Simulation summary

Cs4Mg2SbAsI2 in P1 by AM05 (remark: doubtful: it includes the strain energy of another functional's geometry) => mixing enthalpy with respect to Ima2 Cs2MgAsI and Ima2 Cs2MgSbI -0.543 meV atom⁻¹